| Formula | Space group | Case | Theory | Remark | Result |
|---|---|---|---|---|---|
| 4H-CSi | - | Ca on the Si site, 4H, k site of the Si sublattice, charge state -1 with S = 1/2, near-Cs symmetry | HSE06 hybrid DFT | - | total spin population on the C atoms 0.91 electrons; total spin population on the Ca atoms 0.07 electrons; total spin population on the Si atoms 0.03 electrons |
| C | Fd-3m | Co on C's site, charge -1, spin 1, about C3v symmetry | PBEsol on HSE06 geometries | - | total spin population on the C atoms 0.99 electrons; total spin population on the Co atoms 1.01 electrons |
| HfO2 | Pca21 | C on O's site next to C on O's site, charge -1, spin 1/2, on the O site with 4 Hf at a mean 2.18 Å and the O site with 4 Hf at a mean 2.18 Å, about C1 symmetry | r2SCAN on HSE06 geometries | the electron may be partly the host's own | total spin population on the C atoms 0.61 electrons; total spin population on the Hf atoms 0.26 electrons; total spin population on the O atoms 0.14 electrons |
| baddeleyite (O₂Zr) | - | Sc on the Zr site paired with C on the O site, defect charge 0, S = 1/2, O position (3 × Zr, d_avg = 2.09 Å), ~C1 point symmetry | HSE06 hybrid DFT | this charge is never the stable one | total spin population on the C atoms 0.64 electrons; total spin population on the O atoms 0.23 electrons; total spin population on the Sc atoms 0.05 electrons; total spin population on the Zr atoms 0.08 electrons |